Simulation summary

The recoil ejection of NH3 from the surface of rearranged amorphous Si3N4 with NH2 and NH, then modified by adding 3.4 HCl per nm² (kick along the outward normal to the group NH3 as a whole, which has 1 N-Si bond to the surface and whose N lies 2.00 Å below the highest atom, 1.16 nm² cell at 0 K, one trajectory after a recoil of 4.206 eV) was studied in r2SCAN molecular dynamics (remark: may be off, as the trajectory didn't conserve energy well; a learned potential made the glass), where its backward pull on the NH3 unit 8.12 fs into the trajectory equals 3.05 eV/Å, its backward pull on the NH3 unit 18.6 fs into the trajectory equals 2.00 eV/Å, its backward pull on the NH3 unit 32.1 fs into the trajectory equals 1.23 eV/Å, its backward pull on the NH3 unit 50.1 fs into the trajectory equals 0.41 eV/Å, its backward pull on the NH3 unit 74.02 fs into the trajectory equals 0.05 eV/Å and its backward pull on the NH3 unit 98.02 fs into the trajectory equals 0.19 eV/Å.